DFT results

orthorhombic RhAl3 (Cmcm, orthorhombic) | GGA-PBEsol | polycrystalline transverse sound velocity: 3.790 km/s | Debye temperature from elastic constants: 510.5 K
cubic In4Bi3P (P-43m, cubic) | GGA-PBEsol | polycrystalline transverse sound velocity: 1.502 km/s | Debye temperature from elastic constants: 154.3 K
Ca2SiSe5 (Cm) | r²SCAN | polycrystalline transverse sound velocity: 1.668 km/s | Debye temperature from elastic constants: 187.0 K
monoclinic ordered Cu2GeSe0.5S0.5Te2 (Cm, monoclinic) | PET-OMAD-S (machine-learned potential) | polycrystalline transverse sound velocity: 1.852 km/s | Debye temperature from elastic constants: 215.0 K